Computed values

compound & symmetry & case & method & result \\
\hline
Co2 Hf1 Ni1 Si5 & No. 156 & +0.8% uniaxial strain along [0001] & SOGGA & electronic density of states near the Fermi level (within about 0.2 eV) 0.387 states/eV per atom; ΔE vs. the undeformed cell 0.345 meV/atom; uniaxial stress (tension positive) 1.323 GPa \\
Ti2Ru2CoCuAl2 & P-4m2 & P-4m2 order with 67% unlike pairs & MACE-MPA-0 (machine-learned potential) & E$_{rel}$ (reference: P$\bar{4}$m2 ordering, 100% unlike pairs) -11.14 meV/atom \\